- ScxY1−xSe (x = 0.233) [Fm-3m], random solid solution: DFT-r2SCAN mean nearest neighbour distances (Sc–Se) 2.80 Å, mean nearest neighbour distances (Y–Se) 2.87 Å
- BaMoxW1−xO4 (x = 0.9) [I4_1/a], random solid solution: DFT-r2SCAN mean nearest neighbour distances (Mo–O) 1.77 Å, mean nearest neighbour distances (W–O) 1.78 Å
- GdTixGa1−xO3 (x = 0.25) [Pnma], random solid solution: r2SCAN+U mean nearest neighbour distances (Ti–O) 2.04 Å, mean nearest neighbour distances (Ga–O) 1.99 Å
- Pt0.733Ag0.267S [P42/mmc], random alloy: DFT-r2SCAN mean nearest neighbour distances (Pt–S) 2.33 Å, mean nearest neighbour distances (Ag–S) 2.47 Å
- Ge0.625Ag0.375S [Pnma], random alloy: r2SCAN+rVV10 mean nearest neighbour distances (Ge–S) 2.63 Å, mean nearest neighbour distances (Ag–S) 2.71 Å
- Sr0.762Ca2.238SnO [Pm-3m], random solid solution: r2SCAN+rVV10 mean nearest neighbour distances (Sr–O) 2.52 Å, mean nearest neighbour distances (Ca–O) 2.42 Å
- SnxBa1−xTe (x = 0.257) [Fm-3m], random solid solution: r2SCAN+rVV10 mean nearest neighbour distances (Sn–Te) 3.34 Å, mean nearest neighbour distances (Ba–Te) 3.48 Å
- CdSn0.9Si0.1As2 [I-42d], random alloy: r2SCAN+rVV10 mean nearest neighbour distances (Sn–As) 2.61 Å, mean nearest neighbour distances (Si–As) 2.38 Å
- LaLuxSc1−xO3 (x = 0.375) [Pnma], random solid solution: DFT-r2SCAN mean nearest neighbour distances (Lu–O) 2.19 Å, mean nearest neighbour distances (Sc–O) 2.12 Å
- ZnV0.5Al1.5O4 [I41/amd], random alloy: r2SCAN+U mean nearest neighbour distances (V–O) 2.01 Å, mean nearest neighbour distances (Al–O) 1.92 Å
- MgTi0.75Ge0.25O3 [R-3], random alloy: DFT-r2SCAN mean nearest neighbour distances (Ti–O) 1.98 Å, mean nearest neighbour distances (Ge–O) 1.92 Å
- Bi1.429Sb2.571GeTe7 [P-3m1], random solid solution: r2SCAN+rVV10 mean nearest neighbour distances (Bi–Te) 3.14 Å, mean nearest neighbour distances (Sb–Te) 3.09 Å
- Sr2V0.25Cr0.75O4 [I4/mmm], random solid solution: r2SCAN+U mean nearest neighbour distances (V–O) 1.88 Å, mean nearest neighbour distances (Cr–O) 1.94 Å
- Co2Fe0.5Ti0.5Ga [Fm-3m], random solid solution: DFT-r2SCAN mean nearest neighbour distances (Co–Fe) 2.47 Å, mean nearest neighbour distances (Co–Ti) 2.50 Å
- Ag0.733Cu0.267AlO2 [R-3m], random alloy: DFT-r2SCAN mean nearest neighbour distances (Ag–O) 2.09 Å, mean nearest neighbour distances (Cu–O) 1.93 Å
- (InxLa1−x)2O3 (x = 0.625) [Ia-3], random solid solution: DFT-r2SCAN mean nearest neighbour distances (In–O) 2.22 Å, mean nearest neighbour distances (La–O) 2.41 Å
- CdTe1−xSx (x = 0.514) [F-43m], random solid solution: r2SCAN+rVV10 mean nearest neighbour distances (Cd–Te) 2.80 Å, mean nearest neighbour distances (Cd–S) 2.56 Å
- CdSe1−xTex (x = 0.1) [P6_3mc], random solid solution: r2SCAN+rVV10 mean nearest neighbour distances (Cd–Se) 2.65 Å, mean nearest neighbour distances (Cd–Te) 2.79 Å
- PbxHg1−xTe (x = 0.733) [Fm-3m], random solid solution: r2SCAN+rVV10 mean nearest neighbour distances (Pb–Te) 3.25 Å, mean nearest neighbour distances (Hg–Te) 3.19 Å
- SrAlIn3 [I4/mmm], random solid solution: DFT-r2SCAN mean nearest neighbour distances (Al–Al) 2.71 Å, mean nearest neighbour distances (Al–In) 2.82 Å, mean nearest neighbour distances (In–In) 2.93 Å
- ZnxCr1−xTe (x = 0.633) [F-43m], random solid solution: r2SCAN+rVV10 mean nearest neighbour distances (Zn–Te) 2.64 Å, mean nearest neighbour distances (Cr–Te) 2.69 Å
- AlSb1−xPx (x = 0.364) [F-43m], random solid solution: r2SCAN+rVV10 mean nearest neighbour distances (Al–Sb) 2.64 Å, mean nearest neighbour distances (Al–P) 2.42 Å
- BaMo0.75Sn0.25O3 [P4/mmm], random alloy: r2SCAN+U mean nearest neighbour distances (Mo–O) 2.05 Å, mean nearest neighbour distances (Sn–O) 2.06 Å
- ScxV1−xN (x = 0.25) [Fm-3m], random solid solution: DFT-r2SCAN mean nearest neighbour distances (Sc–N) 2.16 Å, mean nearest neighbour distances (V–N) 2.10 Å
- CaxSr1−xNi4O8 (x = 0.4) [R-3m], random solid solution: r2SCAN+U mean nearest neighbour distances (Ca–O) 2.40 Å, mean nearest neighbour distances (Sr–O) 2.49 Å
- BP1−xAsx (x = 0.754) [F-43m], random solid solution: DFT-r2SCAN mean nearest neighbour distances (B–P) 1.99 Å, mean nearest neighbour distances (B–As) 2.06 Å
- W(S1−xTex)2 (x = 0.0605) [R3m], random solid solution: r2SCAN+rVV10 mean nearest neighbour distances (W–S) 2.41 Å, mean nearest neighbour distances (W–Te) 2.70 Å
- VxTa1−xB2 (x = 0.5) [P6/mmm], random solid solution: DFT-r2SCAN mean nearest neighbour distances (V–B) 2.35 Å, mean nearest neighbour distances (Ta–B) 2.39 Å
- Sr3V0.5P1.5O8 [R-3m], random solid solution: DFT-r2SCAN mean nearest neighbour distances (V–O) 1.70 Å, mean nearest neighbour distances (P–O) 1.55 Å
- Sn(O1−xTex)2 (x = 0.021) [P4_2/mnm], random solid solution: DFT-r2SCAN mean nearest neighbour distances (Sn–O) 2.08 Å, mean nearest neighbour distances (Sn–Te) 2.57 Å
- ZnxFe1−xV2O4 (x = 0.75) [I4_1/a], random solid solution: r2SCAN+U mean nearest neighbour distances (Zn–O) 1.97 Å, mean nearest neighbour distances (Fe–O) 2.00 Å
- CaSn0.25Ru0.75O3 [Pnma], random alloy: DFT-r2SCAN mean nearest neighbour distances (Sn–O) 2.05 Å, mean nearest neighbour distances (Ru–O) 2.00 Å